Computed values

According to revPBE, trigonal CdHgZn2S4 (space group P3m1, No. 156) has an electron effective mass m* of 0.12 mₑ. At the LDA level, monoclinic GeO2 (space group Cc, No. 9) shows an electron effective mass m* of 0.52 mₑ. At the r2SCAN level, cubic TiNiSi (space group F-43m, No. 216) shows an electron effective mass m* of 0.93 mₑ. According to PBEsol, orthorhombic Ba2YTaF12 (space group C222, No. 21) (-1% uniaxial deformation along [010]) (remark: doubtful: the differences between the cells may be largely numerical noise or rounding) has an electron effective mass m* of 6.36 mₑ. At the r2SCAN level, monoclinic YScBN3 (space group C2/m, No. 12) (remark: doubtful) shows an electron effective mass m* of 0.30 mₑ. At the LDA level, Al3BN4 (space group Cmc21) shows an electron effective mass m* of 0.56 mₑ. At the LDA level, rhombohedral LiNbCl6 (space group R-3, No. 148) (-1.6% uniaxial deformation along [0001]) shows an electron effective mass m* of 1.36 mₑ. According to PBEsol, monoclinic SnO2 (space group C2, No. 5) has an electron effective mass m* of 0.57 mₑ. Experiment gives SnO2 (P42/mnm) an electron mass of 0.3 m_e (density-of-states). According to AM05, tetragonal CsRbI2 (space group P4/mmm, No. 123) has an electron effective mass m* of 0.31 mₑ. At the LDA level, monoclinic Mo4SSe7 (space group Pm, No. 6) ((001) plane strained biaxially by +3%, remaining dimensions unchanged) shows an electron effective mass m* of 0.65 mₑ. According to PBEsol, tetragonal LaSi2NbO8 (space group I-4m2, No. 119) ((100) biaxial strain, ε = +2.4%) (remark: doubtful: the k-points may have missed a band edge, or a crossing of bands) has an electron effective mass m* of 2.64 mₑ. At the r2SCAN level, monoclinic WMo3O12 (space group Pm, No. 6) shows an electron effective mass m* of 0.96 mₑ. According to PBE, tetragonal Hf3TiO8 (space group I-42m, No. 121) (+1.2% uniaxial deformation along [110]) (remark: doubtful) has an electron effective mass m* of 2.87 mₑ. At the PBE level, orthorhombic CsPbSnBr5 (space group Fmmm, No. 69) (remark: doubtful) shows an electron effective mass m* of 0.47 mₑ. At the PBE level, rhombohedral Li2HfWO6 (space group R3, No. 146) (+2.4% uniaxial deformation along [0001]) (remark: doubtful) shows an electron effective mass m* of 1.32 mₑ. At the PW91 level, tetragonal BaGa2ZrO6 (space group P4/mmm, No. 123) (at the lattice parameters of BaAl2ZrO6) shows an electron effective mass m* of 0.56 mₑ. According to LDA, monoclinic CdZnCl2Br2 (space group Cm, No. 8) has an electron effective mass m* of 0.29 mₑ. At the LAK level, tetragonal YbNb2O6 (space group P4/mmm, No. 123) (remark: doubtful) shows an electron effective mass m* of 0.44 mₑ. At the PBE+D3(BJ) level, trigonal CdGa2SiO6 (space group P-3m1, No. 164) shows an electron effective mass m* of 0.24 mₑ. At the PBE level, tetragonal GeSiC2 (space group P-4m2, No. 115) shows an electron effective mass m* of 0.31 mₑ. According to PBEsol, orthorhombic HfZrO4 (space group Pmma, No. 51) has an electron effective mass m* of 0.84 mₑ. According to revPBE, a sheet of HAlO2 has an electron effective mass m* of 0.55 mₑ. At the PBE level, orthorhombic TiO2 (space group Pnma, No. 62) ((001) plane strained biaxially by +3%, remaining dimensions unchanged) shows an electron effective mass m* of 0.99 mₑ. Measurements on unstrained TiO2 (anatase, I41/amd) find an electron mass of 1 m_e (smallest effective mass, slightly oxygen-deficient). According to GLLB-SC, rhombohedral K4BePAs (space group R3m, No. 160) ([1-100], [0001] shear strain component = +2.25%) has an electron effective mass m* of 0.36 mₑ.